When Cs2SnTe4 (C2/c, no. 15) is calculated with r2SCAN+rVV10, the enthalpy of formation is -0.73 eV atom⁻¹.
We ran r2SCAN meta-GGA on a (312) slab of Co2B (dicobalt boride) (I4/mcm, no. 140) and found that its surface formation energy is 2.78 J/m2.
We ran r2SCAN meta-GGA on CsSc2SnTe2 (P-3m1, no. 164) and found that its enthalpy of formation is -1.10 eV atom⁻¹.
We ran r2SCAN meta-GGA on ZrFe2Si2 (105) (I4/mmm, no. 139) and found that its surface formation energy is 2.06 J/m2.
We ran r2SCAN meta-GGA on Fe3GaSe2 (P6_3/mmc, no. 194) and found that its calculated E_gap is 0.00 eV.
We ran r2SCAN+rVV10 on a neutral Te vacancy in LiSr4BiTe3 (P4/nmm) and found that its net magnetic moment of the vacancy supercell relative to the pristine supercell is 0.00 μ_B.
We ran r2SCAN meta-GGA on ScHf3C4 (I4/m, no. 87) and found that its atomic volume is 12.5 Å³/atom.
We ran HSE06 with spin-orbit coupling on ZnSc2Se4 spinel and found that its ΔEg (smallest vertical gap minus band gap, HSE06 with SOC) is 0.00 eV and its HSE06 energy gap without minus with spin-orbit interaction is 0.16 eV.
We ran a learned potential, on a structure that the potential relaxed and DFT didn't on Ti2O (R-3) and found that its MLIP-relaxed volume (no DFT relaxation) is 12.82 Å³/atom, its energy of formation ΔEf from a machine-learned interatomic potential at the geometry optimized with that potential rather than DFT is -1.807 eV atom⁻¹ and its ML-potential decomposition energy (negative if stable, structure relaxed by the potential and not by DFT) is 148 meV per atom.
We ran RPBE against the same mixture relaxed again on α-ThSi2-type lanthanum disilicide (I4_1/amd, no. 141) (compare: mixture) and found that its energy above the competing-phase mixture (RPBE) is -12 meV per atom.
We ran r2SCAN+rVV10 on CuAu-ordered InAlAs2 and found that its compression modulus is 69 GPa.
We ran r2SCAN meta-GGA on Ba3Al12S20 (Pmn21) and found that its magnetic moment per atom is 0.00 μB per atom.
When CaSnN2 (Pna2_1, no. 33) is calculated with r2SCAN+rVV10, the atomic volume is 16.3 Å³/atom.
When Ba3Pt2Bi7 (P2/m, no. 10) is calculated with r2SCAN+rVV10, the mass per unit volume is 9.83 g/cm³, the E_hull (compound itself excluded from the hull) is 59 meV per atom, the atomization energy per atom is 3.72 eV atom⁻¹ and the DOS at the Fermi level is 0.48 per eV per atom.
We ran r2SCAN+U+rVV10 on Cs2Y2Ti3O10 (C2/c, no. 15) and found that its enthalpy of formation is -3.30 eV atom⁻¹.
When Te20O41 (P1) is calculated with r2SCAN meta-GGA, the atomic volume is 15.9 Å³/atom.
When LiAgF6 (0001) (P-31c, no. 163) is calculated with HSE06, with the vacuum from r2SCAN+rVV10, the EA (HSE06, most stable surface) is 8.29 eV.
When Mg9Co3Ga4O9 (001) (P4/mmm, no. 123) is calculated with r2SCAN meta-GGA (remark: on the Ga side of (001), nearest to Ga), the r2SCAN H2(g) dissociative chemisorption barrier is 0.28 eV and the DFT-r2SCAN transition-state energy for bond cleavage in H2 is 0.28 eV.
When Th3As5S (Pmmn, no. 59) is calculated with r2SCAN meta-GGA, the atomic volume is 23.7 Å³/atom.
We ran r2SCAN meta-GGA on MgAs2O6 (Pbcn, no. 60) and found that its depth of the in-gap state of the self-trapped hole is 2.48 eV, its EST (hole) is 0.91 eV and its STH level depth on oxygen is 2.48 eV.
When YMoS3 (R-3) is calculated with r2SCAN meta-GGA, the enthalpy of formation is -1.36 eV atom⁻¹.
When Cs2Zr9Ir12Al5Sb2 (P-4m2, no. 115) is calculated with r2SCAN meta-GGA (remark: the magnetic order is undecided), the magnetic moment per atom is 0.18 μB per atom.
We ran r2SCAN meta-GGA on Ba2PbHfO6 (Fm-3m, no. 225) and found that its shear elastic modulus is 86 GPa and its Young's modulus E is 215 GPa.
We ran r2SCAN meta-GGA on Mn8Co13Sb8 (I-4m2, no. 119) and found that its magnetic moment per atom is 1.38 μB per atom.